Calculated properties

At the HSE06-D3(BJ)//r2SCAN+rVV10 with a ωB97M-V cluster correction level, the reaction (O)2Al(OiPr)* + H2O → (O)2Al(OH)* + iPrOH (co-reactant's ligand exchange; following O-H* + AlMe2(OiPr) → O-AlMe(OiPr)* + CH4 and then O-H* + O-AlMe(OiPr)* → (O)2Al(OiPr)* + CH4; the grafted Al is bonded to two O, one OH and one Si of the surface) on amorphous SiO₂ surface with 4.1 OH groups per square nanometer (cell area 1.45 nm²) (remark: not checked against measurements; includes a rearrangement of the surface; one patch of a glass that a learned potential made) shows an E_ads before reaction (negative = bound) of -1.24 eV.
According to r2SCAN, a Zn atom (neighbours O at 1.92, 1.96 and 1.97 Å; H at 1.64 Å; nearest metal Zn at 2.71 Å; 1.64 Å from the defect) at interstitial H (charge -1; as H on metal; nearest metals Zn at 1.6 Å, In at 1.9 Å, Zn at 2.2 Å, In at 3.2 Å and In at 3.2 Å) in amorphous In-Zn mixed oxide with a molar In-to-Zn ratio of 1:1 (remark: such values missed their lab check; a learned potential made the glass; usually not the lowest form at this charge) has a nuclear quadrupole coupling constant C_Q of ⁶⁷Zn of -10.0 MHz and an EFG tensor asymmetry of 0.76.